DFT results

r2SCAN + Boltzmann transport with a constant mean free path run on Lu7Pd2Te2 in Imm2, r2SCAN structure, axes a < c < b (remark: not checked against measurements) finished: transverse orbital magnetoresistance Δρ/ρ at Bλ = 100 T nm (averaged over three axes) = 2.3 %, transverse orbital magnetoresistance Δρ/ρ at Bλ = 1000 T nm (averaged over three axes) = 83 %, relative resistivity change from orbital motion in a longitudinal magnetic field, averaged over three axes at Bℓ = 100 T nm = 1.1 %, relative resistivity change from orbital motion in a longitudinal magnetic field, averaged over three axes at Bℓ = 1000 T nm = 33 %